Calculated properties

[rVV10] ordered In0.5Al0.5Sn2N (P-6m2) (remark: doubtful): total density of states (TDOS) at E_F = 0.367 states/eV per atom